Calculated properties

HSE06-D3(BJ) predicts that the band of the bend of OH bonded to Si (mixed with the Si-O stretch of OH bonded to Si; motion of the slab's own bonds; the 4th highest in wavenumber of 4 such; 3 modes per cell) on a-SiO2 surface at a coverage of 4.1 OH/nm² (computational cell 1.5 nm² in area) (remark: such values missed their lab check in r2SCAN+rVV10; one small patch, and a learned potential made the glass; less sure, as it couples to atoms that were held) has a harmonic freq. (intensity-weighted avg.) of 859 cm⁻¹. rev-vdW-DF2 gives the band of the rock of SiH3 bonded to Si (2 modes per cell) at the reacting site after the step SiH4(g) → SiH3* + H* (at the two atoms of one dimer (bare Si and bare Si)) on adsorbate-free Si(001)-(2x1) (computational cell 2.4 nm² in area) (remark: the product may have lower forms) a harmonic freq. (intensity-weighted avg.) of 503 cm⁻¹.